AM05 run on YSc4In3N8 (Pm), neutral Y-on-In antisite (site 2 of 3), 32-atom cell, from the pure elements (remark: doubtful: it includes the strain energy of another functional's geometry) finished: formation energy = -4.2 eV
r²SCAN run on alpha-Mg, Ag_Mg, site fraction 1/36 (remark: doubtful: the k-mesh, or the interpolation on it, may be too coarse) finished: lattice constant a = 3.171 Å, lattice constant c = 5.068 Å